Simulation summary

| Crystal | Symmetry | Theory | Remark | Result |
|---|---|---|---|---|
| SrCa2Ga2 | P4/mbm, #127 | MACE-MPA-0 (machine-learned potential) | doubtful: it relaxed to a cell whose proportions differ from the given one's by over 8% | C44 18.90 GPa; VRH Poisson's ratio 0.254; v_L (polycrystal) 3.877 km s⁻¹; polycrystalline transverse sound velocity 2.227 km s⁻¹; Debye temperature from elastic wave velocities 236.9 K |
| MgYPd2 | P4/mmm, #123 | PET-OMat-S (machine-learned potential) | - | C44 33.85 GPa; VRH Poisson's ratio 0.348; v_L (polycrystal) 4.165 km s⁻¹; polycrystalline transverse sound velocity 2.011 km s⁻¹; Debye temperature from elastic wave velocities 251.7 K |
| SrZn2P2 | I4/mmm, #139 | DFT-PBEsol | - | C44 8.88 GPa; VRH Poisson's ratio 0.339 |
| In4AlN5 | I-4m2, #119 | DFT-PBEsol | - | C44 87.81 GPa; VRH Poisson's ratio 0.317; estimated Vickers hardness (empirical correlation) 9.226 GPa; v_L (polycrystal) 5.955 km s⁻¹; polycrystalline transverse sound velocity 3.080 km s⁻¹; Debye temperature from elastic wave velocities 422.5 K |
| Gd6MoO12 | R-3, #148 | PET-OMat-S (machine-learned potential) | - | C44 64.93 GPa; VRH Poisson's ratio 0.300 |
| Ti3WCu2 | P4/mmm | EAM (force field) | doubtful: it relaxed to a cell whose proportions differ from the given one's by over 8% | C44 88.91 GPa; VRH Poisson's ratio 0.322 |
| Fe7Pt6 | R-3m, #166 | PET-OMat-S (machine-learned potential) | - | C44 54.16 GPa; VRH Poisson's ratio 0.344; v_L (polycrystal) 4.445 km s⁻¹; polycrystalline transverse sound velocity 2.167 km s⁻¹; Debye temperature from elastic wave velocities 310.8 K |
| BaSr4Zn | P4/mmm | PET-OMAD-S (machine-learned potential) | - | C44 10.97 GPa; VRH Poisson's ratio 0.211; v_L (polycrystal) 2.727 km s⁻¹; polycrystalline transverse sound velocity 1.651 km s⁻¹; Debye temperature from elastic wave velocities 153.5 K |
| CaMg8Rh4 | I4/mmm, #139 | PET-MAD-S 1.6 (machine-learned potential) | - | C44 25.04 GPa; VRH Poisson's ratio 0.289 |
| Y3AgZn2 | P4/mmm | PET-OMAD-S (machine-learned potential) | - | C44 39.01 GPa; VRH Poisson's ratio 0.303; v_L (polycrystal) 3.992 km s⁻¹; polycrystalline transverse sound velocity 2.124 km s⁻¹; Debye temperature from elastic wave velocities 251.3 K |
| Y5PdTe4 | I4/m | PET-MAD-S 1.6 (machine-learned potential) | - | C44 17.12 GPa; VRH Poisson's ratio 0.270; v_L (polycrystal) 3.624 km s⁻¹; polycrystalline transverse sound velocity 2.034 km s⁻¹; Debye temperature from elastic wave velocities 218.8 K |
| MnCo4Ge6 | I-42m, #121 | PET-OMat-S (machine-learned potential) | - | C44 66.89 GPa; VRH Poisson's ratio 0.302; v_L (polycrystal) 5.555 km s⁻¹; polycrystalline transverse sound velocity 2.955 km s⁻¹; Debye temperature from elastic wave velocities 401.8 K |
| LaCr2P2 | I4/mmm | DFT (r2SCAN) | doubtful | C44 57.44 GPa; VRH Poisson's ratio 0.249; v_L (polycrystal) 5.361 km s⁻¹; polycrystalline transverse sound velocity 3.098 km s⁻¹; Debye temperature from elastic wave velocities 392.4 K |
| CoCu6Al | R-3m, #166 | DFT-PBEsol | - | C44 34.73 GPa; largest on-site spin moment 1.391 μ_B |
| MnFe2Ni | P4mm, #99 | PET-OMat-S (machine-learned potential) | - | C44 139.6 GPa; VRH Poisson's ratio 0.116; v_L (polycrystal) 4.931 km s⁻¹; polycrystalline transverse sound velocity 3.251 km s⁻¹; Debye temperature from elastic wave velocities 479.6 K |
| IrNi2AgO6 | R3, #146 | MACE-MPA-0 (machine-learned potential) | - | C44 40.77 GPa; VRH Poisson's ratio 0.361 |
| YCo4Sn6 | I-42m | PET-OMat-S (machine-learned potential) | - | C44 51.36 GPa; VRH Poisson's ratio 0.281; v_L (polycrystal) 4.574 km s⁻¹; polycrystalline transverse sound velocity 2.524 km s⁻¹; Debye temperature from elastic wave velocities 312.5 K |
| Ti3WCo2 | P4/mmm, #123 | SevenNet-0 (machine-learned potential) | - | C44 4.94 GPa; VRH Poisson's ratio 0.461; v_L (polycrystal) 4.739 km s⁻¹; polycrystalline transverse sound velocity 1.279 km s⁻¹; Debye temperature from elastic wave velocities 179.6 K |
| ZrNbMn2 | P4/mmm, #123 | MACE-MPA-0 (machine-learned potential) | - | C44 48.31 GPa; VRH Poisson's ratio 0.327; v_L (polycrystal) 5.675 km s⁻¹; polycrystalline transverse sound velocity 2.879 km s⁻¹; Debye temperature from elastic wave velocities 386.5 K |
| ZrTiAg | P4/nmm | SevenNet-l3i5 (machine-learned potential) | - | C44 41.15 GPa; VRH Poisson's ratio 0.379; v_L (polycrystal) 4.674 km s⁻¹; polycrystalline transverse sound velocity 2.066 km s⁻¹; Debye temperature from elastic wave velocities 258.8 K |
| MgZrIrIn | F-43m, #216 | DFT-PBEsol | - | C44 97.08 GPa; VRH Poisson's ratio 0.335 |
| HfZr2N | R-3m, #166 | PET-OMat-S (machine-learned potential) | - | C44 31.29 GPa; VRH Poisson's ratio 0.316; v_L (polycrystal) 4.622 km s⁻¹; polycrystalline transverse sound velocity 2.396 km s⁻¹; Debye temperature from elastic wave velocities 304.6 K |
| Cs2InBr5 | P4/mmm, #123 | hybrid DFT (HSE06) | - | C44 2.63 GPa; VRH Poisson's ratio 0.298; v_L (polycrystal) 1.970 km s⁻¹; polycrystalline transverse sound velocity 1.056 km s⁻¹; Debye temperature from elastic wave velocities 100.4 K |
| CoCu5Al | R3m, #160 | EAM (force field) | - | C44 23.03 GPa; VRH Poisson's ratio 0.356; v_L (polycrystal) 4.250 km s⁻¹; polycrystalline transverse sound velocity 2.007 km s⁻¹; Debye temperature from elastic wave velocities 290.6 K |